Simulation summary

Crystal	Symmetry	System	Theory	Computed Eg [eV]	experiment
Cd2HfTiO6	R3	+3% uniaxial strain along [0001], other dimensions held	HSE	4.4	-
beta-beryllium oxide	-	-	GW (G₀W₀@PBEsol)	10.0	BeO (P63mc): band gap = 10.5 eV (300 K, average over anisotropy)